Simulation summary

Task: estimate the vdW-DF3-opt2 result for K<sub>2</sub>CdF<sub>4</sub> (I4/mmm, No. 139).
Answer: magnetic moment per atom 0.00 Bohr magnetons per atom